We ran r²SCAN on Ni12TbB6 (space group #166) and found that its Im ε_inter at ħω = 0.5 eV is 89, its Im ε_inter at ħω = 0.75 eV is 59, its Im ε_inter at ħω = 1 eV is 37, its Im ε_inter at ħω = 1.25 eV is 29, its Im ε_inter at ħω = 1.5 eV is 24 and its Im ε_inter at ħω = 2 eV is 16.

We ran r²SCAN on AgCuSc2 (space group #123) and found that its Im ε_inter at ħω = 3 eV is 8.3 and its Im ε_inter at ħω = 5 eV is 7.9.

We ran r²SCAN on ZrNiZn4 (space group Pmma) and found that its Im ε_inter at ħω = 0.5 eV is 67, its Im ε_inter at ħω = 0.75 eV is 28, its Im ε_inter at ħω = 1 eV is 33, its Im ε_inter at ħω = 1.25 eV is 28, its Im ε_inter at ħω = 1.5 eV is 29 and its Im ε_inter at ħω = 2 eV is 18.

When AuGe2Se2 (space group C2/m) is calculated with r2SCAN+rVV10, the Im ε_inter at ħω = 3 eV is 16 and the Im ε_inter at ħω = 5 eV is 9.5.

When Ag2Y3Ge4 (space group #12) is calculated with r²SCAN, the Im ε_inter at ħω = 0.5 eV is 34, the Im ε_inter at ħω = 0.75 eV is 26, the Im ε_inter at ħω = 1 eV is 27, the Im ε_inter at ħω = 1.25 eV is 26, the Im ε_inter at ħω = 1.5 eV is 19 and the Im ε_inter at ħω = 2 eV is 20.

When Hf3Nb2Sn3 (space group P63/mcm) is calculated with r²SCAN, the Im ε_inter at ħω = 0.5 eV is 51, the Im ε_inter at ħω = 0.75 eV is 29, the Im ε_inter at ħω = 1 eV is 25, the Im ε_inter at ħω = 1.25 eV is 22, the Im ε_inter at ħω = 1.5 eV is 24 and the Im ε_inter at ħω = 2 eV is 26.

We ran r²SCAN on Ag5Ir2La4 (space group #10) and found that its Im ε_inter at ħω = 3 eV is 9.9 and its Im ε_inter at ħω = 5 eV is 6.8.

When NiYSb (space group #194) is calculated with r²SCAN, the Im ε_inter at ħω = 0.5 eV is 36, the Im ε_inter at ħω = 0.75 eV is 28, the Im ε_inter at ħω = 1 eV is 18, the Im ε_inter at ħω = 1.25 eV is 15, the Im ε_inter at ħω = 1.5 eV is 20 and the Im ε_inter at ħω = 2 eV is 13.

We ran r²SCAN on Sn2Mg8Si (space group #12) and found that its Im ε_inter at ħω = 3 eV is 18 and its Im ε_inter at ħω = 5 eV is 2.7.

When Zn2EuP2 (space group #164) is calculated with r²SCAN, the Im ε_inter at ħω = 0.5 eV is 8.3, the Im ε_inter at ħω = 0.75 eV is 5.8, the Im ε_inter at ħω = 1 eV is 5.8, the Im ε_inter at ħω = 1.25 eV is 3.1, the Im ε_inter at ħω = 1.5 eV is 2.5 and the Im ε_inter at ħω = 2 eV is 3.4.

When YCa (space group #164) is calculated with r²SCAN, the Im ε_inter at ħω = 3 eV is 5.3 and the Im ε_inter at ħω = 5 eV is 2.9.

We ran r²SCAN on La2CuAgSi2 (space group P-6m2) and found that its Im ε_inter at ħω = 0.5 eV is 5.7, its Im ε_inter at ħω = 0.75 eV is 17, its Im ε_inter at ħω = 1 eV is 29, its Im ε_inter at ħω = 1.25 eV is 35, its Im ε_inter at ħω = 1.5 eV is 21 and its Im ε_inter at ħω = 2 eV is 14.

We ran r²SCAN on AlNi2Hf2 (space group #65) and found that its Im ε_inter at ħω = 0.5 eV is 58, its Im ε_inter at ħω = 0.75 eV is 43, its Im ε_inter at ħω = 1 eV is 34, its Im ε_inter at ħω = 1.25 eV is 31, its Im ε_inter at ħω = 1.5 eV is 21 and its Im ε_inter at ħω = 2 eV is 16.

We ran r²SCAN on Sc4AuC2P (space group P-6m2) and found that its Im ε_inter at ħω = 0.5 eV is 22, its Im ε_inter at ħω = 0.75 eV is 17, its Im ε_inter at ħω = 1 eV is 15, its Im ε_inter at ħω = 1.25 eV is 7.7, its Im ε_inter at ħω = 1.5 eV is 5.9 and its Im ε_inter at ħω = 2 eV is 23.

We ran r²SCAN on Pt8Zn2As (space group P4/mmm) and found that its Im ε_inter at ħω = 0.5 eV is 69, its Im ε_inter at ħω = 0.75 eV is 37, its Im ε_inter at ħω = 1 eV is 28, its Im ε_inter at ħω = 1.25 eV is 43, its Im ε_inter at ħω = 1.5 eV is 52 and its Im ε_inter at ħω = 2 eV is 32.

When GaZrY (space group #129) is calculated with r²SCAN, the Im ε_inter at ħω = 0.5 eV is 49, the Im ε_inter at ħω = 0.75 eV is 31, the Im ε_inter at ħω = 1 eV is 24, the Im ε_inter at ħω = 1.25 eV is 27, the Im ε_inter at ħω = 1.5 eV is 28 and the Im ε_inter at ħω = 2 eV is 14.

When AuPt2Ge4 (space group #12) is calculated with r²SCAN, the Im ε_inter at ħω = 0.5 eV is 54, the Im ε_inter at ħω = 0.75 eV is 54, the Im ε_inter at ħω = 1 eV is 43, the Im ε_inter at ħω = 1.25 eV is 38, the Im ε_inter at ħω = 1.5 eV is 32 and the Im ε_inter at ħω = 2 eV is 21.

When Ga4NbMg2 (space group #139) is calculated with r²SCAN, the Im ε_inter at ħω = 0.5 eV is 44, the Im ε_inter at ħω = 0.75 eV is 38, the Im ε_inter at ħω = 1 eV is 26, the Im ε_inter at ħω = 1.25 eV is 18, the Im ε_inter at ħω = 1.5 eV is 14 and the Im ε_inter at ħω = 2 eV is 14.

We ran r²SCAN on AuCaSrBa2 (space group #123) and found that its Im ε_inter at ħω = 0.5 eV is 52, its Im ε_inter at ħω = 0.75 eV is 36, its Im ε_inter at ħω = 1 eV is 30, its Im ε_inter at ħω = 1.25 eV is 22, its Im ε_inter at ħω = 1.5 eV is 15 and its Im ε_inter at ħω = 2 eV is 4.1.

We ran r²SCAN on InNi2Y4Si4 (space group #12) and found that its Im ε_inter at ħω = 0.5 eV is 36, its Im ε_inter at ħω = 0.75 eV is 25, its Im ε_inter at ħω = 1 eV is 26, its Im ε_inter at ħω = 1.25 eV is 25, its Im ε_inter at ħω = 1.5 eV is 21 and its Im ε_inter at ħω = 2 eV is 21.

We ran r²SCAN on Zn6NbHf (space group #123) and found that its Im ε_inter at ħω = 0.5 eV is 42, its Im ε_inter at ħω = 0.75 eV is 25, its Im ε_inter at ħω = 1 eV is 24, its Im ε_inter at ħω = 1.25 eV is 25, its Im ε_inter at ħω = 1.5 eV is 21 and its Im ε_inter at ħω = 2 eV is 12.

When Pt2CoS4 (space group #74) is calculated with r²SCAN, the Im ε_inter at ħω = 0.5 eV is 17, the Im ε_inter at ħω = 0.75 eV is 7.5, the Im ε_inter at ħω = 1 eV is 6.2, the Im ε_inter at ħω = 1.25 eV is 19, the Im ε_inter at ħω = 1.5 eV is 23 and the Im ε_inter at ħω = 2 eV is 21.

We ran r²SCAN on GaBeFeV (space group #216) and found that its Im ε_inter at ħω = 3 eV is 22 and its Im ε_inter at ħω = 5 eV is 9.6.

We ran r²SCAN on Al3TiZr2 (space group #194) and found that its Im ε_inter at ħω = 0.5 eV is 57, its Im ε_inter at ħω = 0.75 eV is 36, its Im ε_inter at ħω = 1 eV is 40, its Im ε_inter at ħω = 1.25 eV is 38, its Im ε_inter at ħω = 1.5 eV is 30 and its Im ε_inter at ħω = 2 eV is 18.